Computed values

| compound | symmetry | case | functional | remark | result | measured |
|---|---|---|---|---|---|---|
| (110) chalcopyrite-type zinc germanium phosphide surface | - | terminated by ZnGeP2 over ZnGeP2, from the bulk band edges | r2SCAN | - | CBM depth below vacuum 3.99 eV | ZnGeP2 (I-42d): electron affinity = 3.58 eV |
| cubic Cs2AcPuO6 | Fm-3m | neutral cesium-site vacancy, Cs-rich regime | r2SCAN | - | defect formation energy 4.64 eV | - |
| cubic cesium hexachlorogermanate (Cs2GeCl6) | Fm-3m | aluminum-for-germanium substitution | r²SCAN+rVV10 with HSE06 band edges | - | trap level E_t − E_v (1-/0) 2.02 eV; trap depth E_c − E_t (1-/0) 1.44 eV | - |
| BeTe0.108Se0.892 | F-43m | random alloy | HSE06 | - | computed bandgap energy 3.26 eV | - |
| Cd4SeS3 | Pmn21 | Se on Cd's site, site 4b at 0.24 0.66 0.98 | r²SCAN+rVV10 with HSE06 band edges | further charges may be stable | emission bandwidth at 300 K for electron capture by a center of charge +1 0.40 eV | - |
| CaSn0.5Ru0.5O3 | Pnma | substitutionally disordered alloy | r2SCAN | - | formation energy per atom -2.26 eV per atom | - |
| orthorhombic silver gallium sulfide | - | silver-site vacancy, growth conditions giving the lowest defect formation energy | r²SCAN with HSE06 band edges | - | formation energy (E_F = E_g/2) 0.07 eV | - |
| alpha-alumina | - | complex formed by a hafnium-for-aluminum substitution and a silicon-for-aluminum substitution | r2SCAN | - | lowest energy found at a separation of 3.85 Å relative to the nearest-neighbor pair (charge state +2) 0.01 eV | - |
| (10-1) monoclinic BaSi7N10 surface | Pc | terminated by a half-occupied layer of Si over N, from the bulk band edges | r2SCAN | - | CBM depth below vacuum 2.06 eV | - |
| monoclinic YBS3O12 | C2/c | oxygen-site vacancy, 8f position, fractional coordinates 0.15, 0.15, 0.32, synthesis conditions most favouring the defect | r²SCAN with HSE06 band edges | further charges may be stable | formation energy (E_F = E_g/2) 1.10 eV | - |
| AgInSeS | Cc | (11-1) surface, ending in Ag over S, from the bulk band edges | HSE06 | - | CBM depth below vacuum 4.96 eV | - |
| (110) triclinic Ge7Si25 surface | P1 | terminated by Ge2Si6 over 8 Si, from the bulk band edges | HSE06 | - | valence band maximum below the vacuum level 5.13 eV | - |
| AgBO2 | Cc | interstitial O | r²SCAN with HSE06 band edges | further charges may be stable | trap level E_t − E_v (2-/1-) 1.74 eV; trap depth E_c − E_t (2-/1-) 1.04 eV | - |
| (101) tetragonal SrCu2GeSi surface | I4mm | terminated by a half-occupied layer of Sr over Cu and Ge | r2SCAN | - | vacuum work function 2.41 eV | - |
| trigonal Sm2O2(CN2) | P-3m1 | interstitial oxygen | r²SCAN with HSE06 band edges | 4f levels left out | trap level E_t − E_v (2-/0) 1.96 eV; trap depth E_c − E_t (2-/0) 3.09 eV | - |
| (100) tetragonal HgCd4O5 surface | I4/m | terminated by a half-occupied layer of HgO over CdO | r2SCAN | - | change in distance of the outermost Hg atoms from the slab midplane on relaxation -0.02 Å; change in distance of the outermost O atoms from the slab midplane on relaxation -0.13 Å | - |